Task: estimate the harmonic transition-state theory on RPBE//rev-vdW-DF2 result for the reaction SiHCl3* → SiHCl2* + Cl* on Si-terminated CoSi2(111) precovered with 9.0 Cl per nm² (1.12 nm² cell) (remark: the barrier may be too high, as the path starts above the reactants' lowest state; the saddle has no imaginary mode on a rigid slab; may include a further rebuilding of the surface; the saddle is mainly another motion than the bond's breaking).
Answer: decadic logarithm of the reactive sticking coefficient at 300 °C in the absence of blocking by the layer -51.1

Task: estimate the harmonic transition-state theory on r2SCAN+rVV10//rev-vdW-DF2 result for the reaction H2* → 2 H* on Si-terminated TaSi2(10-12) precovered with 9.2 Cl per nm² (1.53 nm² cell) (remark: the same calculation in rev-vdW-DF2 missed its lab check on clean surfaces' barriers; the layer has a lower arrangement that the search missed; the surface itself rearranges; counts from the reactant's rearranged layer; the top may be too high, as its layer is in a higher form than the reactant's; may include a further rebuilding of the surface; the layer is metastable; getting through the layer probably has a higher barrier).
Answer: decadic logarithm of the reactive sticking coefficient at 300 °C in the absence of blocking by the layer -4.8

Q: What does harmonic transition-state theory on RPBE//rev-vdW-DF2 give for CH₃CH(CH₃)OH* dissociation to CH₃CH(CH₃)O* + H* on CH₂CHCH₂/Ru(0001) with 2.9 CH₂CHCH₂ species/nm² (1.02 nm² cell) (remark: any barrier to entering the layer is left out; may be too fast, as any rise to the separated fragments isn't counted)?
A: The decadic logarithm of the reactive sticking coefficient at 300 °C in the absence of blocking by the layer is -12.9.

Task: estimate the harmonic transition-state theory on rev-vdW-DF2 result for the surface reaction HCOOH(ads) → HCO(ads) + OH(ads) on CH₂CHCHCH₂-covered Mo(110) (1.8 CH₂CHCHCH₂ per nm²) (1.12 nm² cell) (remark: this method missed its lab check on clean surfaces' barriers; the layer has a lower arrangement that the search missed; any barrier to entering the layer is left out).
Answer: decadic logarithm of the reactive sticking coefficient at 300 °C in the absence of blocking by the layer 0.0

Q: What does harmonic transition-state theory on RPBE//rev-vdW-DF2 give for dissociation of adsorbed O₂ into 2 adsorbed O on Rh(111) precovered with 1.3 hexafluoroacetylacetonate per nm² (1.57 nm² cell, hfac: hexafluoroacetylacetonate) (remark: any barrier to entering the layer is left out)?
A: The decadic logarithm of the reactive sticking coefficient at 300 °C in the absence of blocking by the layer is 0.0.

Q: What does harmonic transition-state theory on optB88-vdW//rev-vdW-DF2 give for the reaction AlH(CH3)2* → AlH(CH3)* + CH3* on Al-terminated γ-TiAl(110) precovered with 7.3 I per nm² (1.37 nm² cell) (remark: the same calculation in rev-vdW-DF2 missed its lab check on clean surfaces' barriers; the layer has a lower arrangement that the search missed; the barrier may be too high, as the path starts above the reactants' lowest state; the surface itself rearranges; counts from the reactant's rearranged layer; the top may be too high, as its layer is in a higher form than the reactant's; the search may have missed a lower arrangement of the layer; may include a further rebuilding of the surface; any barrier to entering the layer is left out; no saddle was found on the path)?
A: The decadic logarithm of the reactive sticking coefficient at 300 °C in the absence of blocking by the layer is -8.7.

Q: What does harmonic transition-state theory on r2SCAN+rVV10//rev-vdW-DF2 give for the reaction TiCpCl3* → TiCl3* + (Cp)* on Al-terminated Al3Ti(110) precovered with 7.1 CH3 per nm² (1.4 nm² cell) (remark: the same calculation in rev-vdW-DF2 missed its lab check on clean surfaces' barriers; the layer has a lower arrangement that the search missed; the program warned about an electronic state; the layer rearranges into a lower form than its reference; the search may have missed a lower arrangement of the layer; the layer is metastable; only an estimate, as no saddle converged; may be too fast, as any rise to the separated fragments isn't counted)?
A: The decadic logarithm of the reactive sticking coefficient at 300 °C in the absence of blocking by the layer is -30.4.

Task: estimate the harmonic transition-state theory on optB88-vdW//rev-vdW-DF2 result for the reaction Co(acac)3* → Co(acac)2* + acac* on Co/Si-terminated CoSi(100) precovered with 14.1 Si per nm² (1.56 nm² cell, acac: acetylacetonate) (remark: the same calculation in rev-vdW-DF2 missed its lab check on clean surfaces' barriers; may be too fast, as any rise to the separated fragments isn't counted).
Answer: log10 of the reaction probability per gas-surface collision at 300 °C 0.0

Task: estimate the harmonic transition-state theory on RPBE//rev-vdW-DF2 result for adsorbed SiHCl₃ → adsorbed SiCl₃ + adsorbed H on Ni/Si-terminated NiSi(111) bearing 0.6 iPr-dad ligands per nm² (1.54 nm² cell, iPr-dad: 1,4-diisopropyl-1,4-diazabutadiene) (remark: may be too fast, as any rise to the separated fragments isn't counted).
Answer: decadic logarithm of the reactive sticking coefficient at 300 °C in the absence of blocking by the layer -9.7

Task: estimate the harmonic transition-state theory on RPBE//rev-vdW-DF2 result for the reaction Ir(MeCp)(cod)* → Ir(MeCp)* + cod* on Ir(211) precovered with 1.1 (MeCp) per nm² (1.82 nm² cell, cod: 1,5-cyclooctadiene) (remark: DFT didn't follow the whole path; may be too fast, as any rise to the separated fragments isn't counted).
Answer: decadic logarithm of the reactive sticking coefficient at 300 °C in the absence of blocking by the layer -14.0

Q: What does harmonic transition-state theory on rev-vdW-DF2 give for the reaction Al(CH3CH(CH2)CH3)3* → Al(CH3CH(CH2)CH3)2* + CH3CH(CH2)CH3* on Al-terminated RuAl(100) precovered with 1.2 dmbd per nm² (1.61 nm² cell, dmbd: 2,3-dimethylbutadiene) (remark: this method missed its lab check on clean surfaces' barriers; any barrier to entering the layer is left out; may be too fast, as any rise to the separated fragments isn't counted)?
A: The decadic logarithm of the reactive sticking coefficient at 300 °C in the absence of blocking by the layer is -8.6.

Task: estimate the harmonic transition-state theory on optB88-vdW//rev-vdW-DF2 result for the reaction ScCp3* → ScCp2* + (Cp)* on Al/Sc-terminated Al3Sc(111) precovered with 10.3 Sc per nm² (2.03 nm² cell) (remark: the same calculation in rev-vdW-DF2 missed its lab check on clean surfaces' barriers; the program warned about an electronic state; only an estimate, as no saddle converged; may be too fast, as any rise to the separated fragments isn't counted).
Answer: log10 of the reaction probability per gas-surface collision at 300 °C 0.0

Task: estimate the harmonic transition-state theory on optB88-vdW//rev-vdW-DF2 result for cleavage of MoF₆* into MoF₅* + F* on a tetragonal MoSi₂(112) slab terminated by Si and pre-covered by 6.5 CH₃ per nm² (1.24 nm² cell) (remark: the same calculation in rev-vdW-DF2 missed its lab check on clean surfaces' barriers; the layer has a lower arrangement that the search missed; the saddle has no imaginary mode on a rigid slab; the surface itself rearranges; the layer rearranges into a higher form than its reference, and a lower one may exist; may include a further rebuilding of the surface; any barrier to entering the layer is left out; the saddle is mainly another motion than the bond's breaking; may be too fast, as any rise to the separated fragments isn't counted).
Answer: decadic logarithm of the reactive sticking coefficient at 300 °C in the absence of blocking by the layer 0.0

Task: estimate the harmonic transition-state theory on RPBE//rev-vdW-DF2 result for the reaction Cu(Me-amd)* → Cu* + Me-amd* on Al-terminated θ-CuAl2(001) precovered with 6.8 CH3 per nm² (1.46 nm² cell, Me-amd: N,N'-dimethylacetamidinate) (remark: the saddle has no imaginary mode on a rigid slab; the surface itself rearranges; the layer rearranges into a higher form than its reference, and a lower one may exist; may be too fast, as any rise to the separated fragments isn't counted).
Answer: decadic logarithm of the reactive sticking coefficient at 300 °C in the absence of blocking by the layer -1.5

Task: estimate the harmonic transition-state theory on r2SCAN+rVV10//rev-vdW-DF2 result for the elementary reaction SiH₃Cl* → SiH₂Cl* + H* on the Si-terminated (111) surface of C54-phase TiSi₂ at a preadsorbed Br coverage of 8.8 nm⁻² (1.36 nm² cell) (remark: the same calculation in rev-vdW-DF2 missed its lab check on clean surfaces' barriers; the layer has a lower arrangement that the search missed; the barrier may be too high, as the path starts above the reactants' lowest state; the surface itself rearranges; counts from the reactant's rearranged layer; the top may be too high, as its layer is in a higher form than the reactant's; the search may have missed a lower arrangement of the layer; may include a further rebuilding of the surface; the layer is metastable).
Answer: decadic logarithm of the reactive sticking coefficient at 300 °C in the absence of blocking by the layer -19.5

Q: What does harmonic transition-state theory on r2SCAN+rVV10//rev-vdW-DF2 give for the reaction Ni(CH2CHCH2)2* → Ni(CH2CHCH2)(CH2CHCH)* + H* on Ni-terminated δ-Ni2Si(100) (axes b < a < c) precovered with 22.9 Ni per nm² (1.05 nm² cell) (remark: the same calculation in rev-vdW-DF2 missed its lab check on clean surfaces' barriers; may include the slab's own magnetism; the program warned about an electronic state; may be too fast, as any rise to the separated fragments isn't counted)?
A: The log10 of the reaction probability per gas-surface collision at 300 °C is 0.0.

Task: estimate the harmonic transition-state theory on RPBE//rev-vdW-DF2 result for SiCl₄* ⟶ SiCl₃* + Cl* on a 5.1 nm⁻² F-precovered, Si-terminated IrSi(011) surface (b < a < c) (1.57 nm² cell) (remark: the barrier may be too high, as the path starts above the reactants' lowest state; the surface itself rearranges; the layer rearranges into a higher form than its reference, and a lower one may exist; may be too fast, as any rise to the separated fragments isn't counted).
Answer: decadic logarithm of the reactive sticking coefficient at 300 °C in the absence of blocking by the layer -30.8

Task: estimate the harmonic transition-state theory on optB88-vdW//rev-vdW-DF2 result for the reaction Si3H8* → SiH3SiHSiH3* + H* on Si-terminated NiSi2(111) precovered with 15.6 Ni per nm² (1.15 nm² cell) (remark: the same calculation in rev-vdW-DF2 missed its lab check on clean surfaces' barriers; the barrier may be far too high, as the path may not begin at the reactant's lowest pose).
Answer: log10 of the reaction probability per gas-surface collision at 300 °C 0.0

Q: What does harmonic transition-state theory on optB88-vdW//rev-vdW-DF2 give for the surface reaction RhCl₃* ⟶ RhCl₂* + Cl* over Si-terminated MnP-type RhSi (011) (b < a < c) bearing 12.6 Si per nm² of precoverage (1.58 nm² cell) (remark: the same calculation in rev-vdW-DF2 missed its lab check on clean surfaces' barriers; the surface itself rearranges; the layer rearranges into a higher form than its reference, and a lower one may exist; the search may have missed a lower arrangement of the layer; only an estimate, as no saddle converged; may be too fast, as any rise to the separated fragments isn't counted)?
A: The log10 of the reaction probability per gas-surface collision at 300 °C is 0.0.

Task: estimate the harmonic transition-state theory on rev-vdW-DF2 result for the dissociation step Nb(CH₃)₃Cl₂(a) → Nb(CH₃)₂Cl₂(a) + CH₃(a) on the Si-terminated NbSi₂(101̄2) slab with extra Si preadsorbed at an areal density of 13.7 nm⁻² (1.53 nm² cell) (remark: this method missed its lab check on clean surfaces' barriers; the layer has a lower arrangement that the search missed; the barrier may be too high, as the path starts above the reactants' lowest state; may be too fast, as any rise to the separated fragments isn't counted).
Answer: log10 of the reaction probability per gas-surface collision at 300 °C -5.3

Task: estimate the harmonic transition-state theory on optB88-vdW//rev-vdW-DF2 result for the reaction MoO2Cl2* → MoOCl2* + O* on Si-terminated Mo3Si(110) precovered with 17.7 Mo per nm² (1.35 nm² cell) (remark: the same calculation in rev-vdW-DF2 missed its lab check on clean surfaces' barriers; the barrier may be far too high, as the path may not begin at the reactant's lowest pose; may be too fast, as any rise to the separated fragments isn't counted).
Answer: log10 of the reaction probability per gas-surface collision at 300 °C 0.0

Q: What does harmonic transition-state theory on RPBE//rev-vdW-DF2 give for the reaction RuCl4* → RuCl3* + Cl* on Ru/Si-terminated CsCl-type RuSi(110) precovered with 12.3 H per nm² (0.97 nm² cell) (remark: the saddle has no imaginary mode on a rigid slab; the layer rearranges into a higher form than its reference, and a lower one may exist; may be too fast, as any rise to the separated fragments isn't counted)?
A: The decadic logarithm of the reactive sticking coefficient at 300 °C in the absence of blocking by the layer is -7.3.

Task: estimate the harmonic transition-state theory on r2SCAN+rVV10//rev-vdW-DF2 result for the elementary step Co(CH₂CHCH₂)(CO)₃* + * → Co(CO)₃* + CH₂CHCH₂* on Co(0001) (remark: the same calculation in rev-vdW-DF2 missed its lab check on barriers; its magnetic state may differ from rev-vdW-DF2's; it probably has a faster way to split).
Answer: log10 of the reaction probability per gas-surface collision at 300 °C 0.0

Q: What does harmonic transition-state theory on RPBE//rev-vdW-DF2 give for the reaction SiH3N(CH3)2* → N(CH3)2* + SiH3* on Si-terminated tetragonal WSi2(112) precovered with 4.0 N(CH3)2 per nm² (1.24 nm² cell) (remark: only an estimate, as no saddle converged; may be too fast, as any rise to the separated fragments isn't counted)?
A: The decadic logarithm of the reactive sticking coefficient at 300 °C in the absence of blocking by the layer is -37.6.